According to RPBE, a single Rh adatom on W(211) (remark: the same calculation in r2SCAN+rVV10 missed its lab check on barriers) has a hopping barrier along the easiest diffusion direction of 0.460 eV, a hopping diffusion barrier E_hop along the next-easiest direction after the easiest of 1.249 eV and an activation energy for adatom exchange with a surface atom of 1.861 eV.
According to r²SCAN-D4/SMD//B3LYP-D4 with no outer waters, the aqueous equilibrium [Zn(H2O)6]²⁺ + Br⁻ ⇌ [ZnBr(H2O)5]⁺ + H2O (remark: the same calculation in ωB97M-V/SMD missed its lab check; the method's mean absolute error on like measurements is 8.8 log units) has a log10 of the stability constant at 25 °C of 6.2.
At the r²SCAN level, N on O's site in amorphous InGaZnO4 of low density (5.24 g/cm³) (at an O site originally bonded to Ga at 1.82 Å, Ga at 1.89 Å, Zn at 2.03 Å, Fermi level at the conduction band minimum, against ½N2 and ½O2) (remark: a learned potential made the glass; not checked against measurements, and a related check on crystals missed; one site in one model; the holes would rather be in the valence band) shows an E^f (q = +1) of 5.90 eV.
At the ωB97X-D3(BJ) level, the gas-phase reaction between BCl3 and SiH2 yielding the insertion product BCl2SiH2Cl shows a distance in the product between the formerly bonded B and Cl atoms of 3.34 Å, a B–Cl Mayer bond order in the product (broken bond) of 0.00, a newly formed B–Si bond distance in the product of 2.01 Å, a Mayer bond order of the new B-Si bond in the product of 0.94, a newly formed Si–Cl bond distance in the product of 2.05 Å and a Mayer bond order of the new Si-Cl bond in the product of 1.14.
According to r²SCAN, an O atom (bonded to 1 In, 1 Ga and 1 Zn; 3.29 Å from the defect) at interstitial H (charge -1; as H on metal; nearest metals In at 1.7 Å, Zn at 2.3 Å, Ga at 3.0 Å, In at 3.4 Å and In at 3.4 Å) in amorphous 2:1:1 indium-gallium-zinc oxide (remark: not checked against measurements; a learned potential made the glass; usually not the lowest form at this charge; without the cell's charged background, about 0.2 eV higher per unit of positive charge; with the core hole its sign may differ) has an initial-state oxygen 1s core-electron binding energy minus its mean value in the film without defects of -0.29 eV and an initial-state ΔBE(O 1s) vs. the same atom without the defect of 0.05 eV.
At the LAK + Landauer transport level, the C40 NbSi2(0001) / 7 atomic planes of Ta-terminated rock-salt TaN(111) / C40 NbSi2(0001) junction (stacking sequence from the bottom, 3:7:3 surface-cell match, coherency strain at most 0.6%, relative azimuthal rotation of close-packed rows between neighbours 17° then 17°) (remark: the same calculation in r2SCAN missed its lab check on sharp joins of pure metals; an idealized interface) shows an area-normalized resistance of 4.60 fΩ m², a mean reflection coefficient for electrons of 61.2 % and an area-normalised Landauer conductance, G/A of 0.1331 ×10¹⁵ S/m².
At the HSE level, calcium replacing silicon (Ca(Si)) in zinc blende Ge0.5Si0.5 (remark: not converged with the cell's size) shows a charge-state transition level (+1/0) referenced to the VBM of 0.22 eV and a donor ionization energy (+1/0) of 0.87 eV.
According to r²SCAN+rVV10, interstitial silicon within the layer of free-standing single-layer 2H-MoTe2 has an equilibrium charge state at midgap of 0.00 e.
According to HSE06 (relaxed in HSE06), Cl on O's site in amorphous In-Ga-Zn oxide (In:Ga:Zn = 1:1:2) (at an O site originally bonded to Zn at 1.97 Å, In at 2.12 Å, In at 2.17 Å, In at 2.30 Å) (remark: a learned potential made the glass; not checked against measurements; one site in one model; includes a lasting rearrangement of the glass) has an O vacancy filling energy relative to ½Cl2 (q = 0 empty, q = +1 filled, EF at the CBM, negative if exothermic) of -1.28 eV and an O vacancy filling energy relative to ½Cl2 (q = +2 empty, q = +1 filled, EF at the CBM, negative if exothermic) of -1.17 eV.
According to rev-vdW-DF2//r²SCAN+rVV10, HfCl4 on the chlorinated monoclinic HfO2 (-111) surface (Cl: 2.3 terminal, 6.9 bridging per nm²) (adsorbed as the whole molecule, 0.76 per square nanometre) (remark: not checked against measurements) has an adsorbate binding energy Eb (more negative = stronger binding) of -0.44 eV.
According to r²SCAN+rVV10, CO2 adsorbed on monolayer WSe2 (freestanding) (adsorbed as the whole molecule, 0.66 per square nanometre) has a Bader charge on the adsorbate (net, positive for electron loss) of -0.03 e and a vacuum level shift ΔE_vac due to adsorption of -0.01 eV.
At the r²SCAN+rVV10//rev-vdW-DF2 level, CH3C(CH)CH* → CH3CCH* + CH* on Mo(110) (remark: not checked against measurements) shows a ΔE_rxn (species adsorbed separately) of -1.28 eV.
According to DD-r²SCAN, silicon replacing aluminum (Si(Al)) in alpha-Al2O3 [R-3c, #167] (minimum-energy configuration at every charge state) (remark: not checked against measurements) has an Ω_rel for q = -1 with EF at the valence-band maximum of 9.0 Å3, a V_rel (q = -1, EF = CBM) of 1.0 Å3, a slope of defect formation energy vs. (001) biaxial tensile strain, charge state -1, Fermi level at VBM of -395 meV/% and a dE^f/dε under [100] uniaxial tension, charge state -1, EF = EV of -139 meV/%.
At the scalar-relativistic CCSD(T) level, a pair of neutral Mn and Ba atoms in vacuum (head-on impact, CM-frame energies, lowest electronic state obtained) (remark: not checked against measurements) shows a r_min at 10 eV of 1.652 Å, a r_min at 30 eV of 1.380 Å, a r_min at 100 eV of 1.099 Å, a r_min at 300 eV of 0.864 Å, a r_min at 1000 eV of 0.621 Å and a r_min at 3000 eV of 0.446 Å.
According to scalar-relativistic LDA, an isolated pair of neutral B and Ir atoms (lowest electronic state found, head-on collision, by centre-of-mass energy) (remark: not checked against measurements) has a r_min at 1000 eV of 0.420 Å and a r_min at 3000 eV of 0.2753 Å.
At the rev-vdW-DF2 level, ZnEt2 adsorbed on bare TiN(100) (adsorbed as the whole molecule, 0.56 per square nanometre) (remark: the same calculation in r2SCAN+rVV10 missed its lab check) shows an adsorbate binding energy Eb (more negative = stronger binding) of -0.93 eV.